DFT results

Ru6HfP4 (P-6m2, no. 187)
functional: r2SCAN
Hf 5d projected DOS at the Fermi level (states/eV per Hf atom): 0.16
Ru 4d projected DOS at the Fermi level (states/eV per Ru atom): 0.52
P 3p projected DOS at the Fermi level (states/eV per P atom): 0.11

Ga2Pt3Yb (P6/mmm, no. 191)
functional: r2SCAN
lightness in the CIE L*a*b* color space: 83
color coordinate a*: 1
b* (CIELAB color): -2
CIELAB chroma C*: 3

C9H23N3Si (P-1, no. 2)
functional: r2SCAN+rVV10
formation energy from the elements: -0.1 eV/atom

Ba6Ge2NF (P21/c, no. 14)
functional: r2SCAN+rVV10
electron effective mass m*: 0.63 m_e

Bi4GaSr4 (P42/nmc, no. 137)
functional: r2SCAN+rVV10
plasma frequency ω_p: 1.82 eV
RMS Fermi velocity: 3.16 ×10⁵ m/s
electrical resistivity times electron MFP: 51.8 ×10⁻¹⁶ Ω m²
minimum plasma frequency: 1.79 eV
largest principal value of ω_p: 1.83 eV
ρλ product along the best axis: 51.4 ×10⁻¹⁶ Ω m²

TlKSiTe2S (C2/m, no. 12)
functional: r2SCAN+rVV10
hole effective mass along the b axis: 0.19 m_e
m_h at 7° to [100]: 3.6 m_e
hole effective mass at 7° from the normal to the ab plane: 16 m_e

LaNiAuGe2 (I-4m2)
functional: r2SCAN
density of states at the Fermi level with spin-orbit coupling: 0.44 per eV per atom

AuO (C2/c, no. 15)
functional: GW (G0W0@HSE06)
theoretical min. direct gap: 0.91 eV
Z_VBM: 0.74
quasiparticle residue at the bottom of the conduction band: 0.74

CoSrBaO4 (P21/m, no. 11)
functional: r2SCAN+U shifted to the HSE06 gap
long-wavelength limit of the optical refractive index n_∞: 1.96
ε_∞: 3.83
n(589 nm): 2.04
optical birefringence (λ → ∞): 0.062
589 nm birefringence: 0.070
constringence: 14

Zr6RhSn2 (P-62m)
functional: r2SCAN
principal EFG component V_zz at the Rh site: 20.1 ×10²¹ V/m²
rhodium electric field gradient (EFG) asymmetry parameter: 0.00
principal EFG component V_zz at the Sn site: 15.7 ×10²¹ V/m²
tin electric field gradient (EFG) asymmetry parameter: 0.00

Au2Ag5Ge (Pbam, no. 55)
functional: r2SCAN
average QTAIM atomic volume of Ag: 16.5 Å3
average QTAIM atomic volume of Au: 20.1 Å3
average QTAIM atomic volume of Ge: 16.5 Å3

U3LiK3S8 (R-3m, no. 166)
functional: HSE06
theoretical band gap E_g: 2.3 eV

H2Cl4 (Cm, no. 8)
functional: r2SCAN+rVV10
electron effective mass m*: 6.40 m_e

NpCd2CaO6 (R3, no. 146)
functional: r2SCAN
electron effective mass m*: 7.40 m_e

Rb2PbNpO6 (Fm-3m)
functional: r2SCAN
formation energy from the elements: -2.2 eV/atom

InZn4Pt5 (P4/mmm, no. 123)
functional: r2SCAN
number of electrons in occupied 5d states per Pt atom: 9.3
E_F-referenced center of mass of the occupied Pt 5d partial DOS: -3.54 eV
number of electrons in occupied 3d states per Zn atom: 10
E_F-referenced center of mass of the occupied Zn 3d partial DOS: -7.48 eV
number of electrons in occupied 5s states per In atom: 1.0
E_F-referenced center of mass of the occupied In 5s partial DOS: -7.55 eV